{"formula": "orthorhombic PtPd2Hf", "sg": "Cmcm", "xc": "r2SCAN", "wavelength (dip in reflectance) [nm]": 700, "reflectance (dip in reflectance) [%]": 51}
{"formula": "tetragonal NbLa4N5", "sg": "I4", "xc": "r2SCAN", "electrons per atom (filled shells, La 5d)": 1.6, "band centre from the Fermi level (filled shells, La 5d) [eV]": -2.99, "electrons per atom (filled shells, La 4f)": 0.2, "band centre from the Fermi level (filled shells, La 4f) [eV]": -2.72, "electrons per atom (filled shells, Nb 4d)": 3.0, "band centre from the Fermi level (filled shells, Nb 4d) [eV]": -4.29}
{"formula": "orthorhombic VTiB3", "sg": "Cmcm", "xc": "r2SCAN", "mean Bader charge (Ti) [e]": 1.54, "mean Bader charge (V) [e]": 1.09, "mean Bader charge (B) [e]": -0.88}
{"formula": "orthorhombic AlMgLa2", "sg": "Imm2", "xc": "r2SCAN", "interband ε2 (0.5 eV)": 72, "interband ε2 (0.75 eV)": 57, "interband ε2 (1 eV)": 37, "interband ε2 (1.25 eV)": 34, "interband ε2 (1.5 eV)": 28, "interband ε2 (2 eV)": 23}